At the transition-state theory on r2SCAN+rVV10 level, MoCl5 adsorbed on dehydrated a-SiO<sub>2</sub> (1.4 free OH nm⁻², strained and exposed Si) (1.45 nm² supercell, gas pressure 10 Pa) (remark: not checked against measurements; one patch of a glass that a learned potential made; the slab has a lower form) shows a log10(θ) at adsorption-desorption equilibrium for the intact molecule, 250 °C, reactions ignored of -5.9.